Zn4BeSi2O10 [C222_1, No. 20] was studied in TASK, where its computed min. direct gap minus E_g (TASK mGGA) equals 0.00 eV.
Within TASK, CaGeN2 [I-42d] is found to have a computed min. direct gap minus E_g (TASK mGGA) of 0.00 eV.